Calculated properties

reaction Ru(CH2CHCHCH2)(PhEt)* → Ru(PhEt)* + CH2CHCHCH2* on Ru(0001) precovered with 10.1 H per nm², 1.59 nm² cell, PhEt: ethylbenzene | harmonic transition-state theory on r²SCAN+rVV10//rev-vdW-DF2 (remark: the same calculation in rev-vdW-DF2 missed its lab check on clean surfaces' barriers; the barrier may be far too high, as the path may not begin at the reactant's lowest pose; the search may have missed a lower arrangement of the layer; the saddle is mainly another motion than the bond's breaking; may be too fast, as any rise to the separated fragments isn't counted) | base-10 logarithm of the forward reaction rate constant in s⁻¹ at 200 °C: -5.5 | base-10 logarithm of the forward reaction rate constant in s⁻¹ at 300 °C: -2.0 | base-10 logarithm of the forward reaction rate constant in s⁻¹ at 400 °C: 0.4 | log10 of the reactive sticking coefficient at 300 °C, neglecting site blocking by the layer: 0.0
the reaction SiICH2CHCH2* → CH2CHCH2* + SiI* on Si-terminated CoSi2(111) | harmonic transition-state theory on optB88-vdW//rev-vdW-DF2 (remark: the same calculation in rev-vdW-DF2 missed its lab check on barriers) | base-10 logarithm of the forward reaction rate constant in s⁻¹ at 200 °C: 0.7 | base-10 logarithm of the forward reaction rate constant in s⁻¹ at 300 °C: 2.9 | base-10 logarithm of the forward reaction rate constant in s⁻¹ at 400 °C: 4.5 | log10 k_b (s⁻¹ per site, unit coverages) at 300 °C: 4.6
breakdown of CH2OH already adsorbed on Ni/Si-terminated NiSi(111) into CH2* and OH* | harmonic transition-state theory on rev-vdW-DF2 (remark: this method missed its lab check on barriers) | base-10 logarithm of the forward reaction rate constant in s⁻¹ at 200 °C: 6.9 | base-10 logarithm of the forward reaction rate constant in s⁻¹ at 300 °C: 8.0 | base-10 logarithm of the forward reaction rate constant in s⁻¹ at 400 °C: 8.8 | log10 k_b (s⁻¹ per site, unit coverages) at 300 °C: -7.0
bond-breaking step that turns adsorbed CH2CCHCC into adsorbed CHCCHCC plus hydrogen adatom on Al/Rh-terminated RhAl(110) | harmonic transition-state theory on rev-vdW-DF2 (remark: this method missed its lab check on barriers) | base-10 logarithm of the forward reaction rate constant in s⁻¹ at 200 °C: 8.6 | base-10 logarithm of the forward reaction rate constant in s⁻¹ at 300 °C: 9.6 | base-10 logarithm of the forward reaction rate constant in s⁻¹ at 400 °C: 10.2 | log10 k_b (s⁻¹ per site, unit coverages) at 300 °C: 7.1